Computed values

[r²SCAN+U] Ca3CoAl4O10 (Pca21): conduction-band effective mass = 0.73 mₑ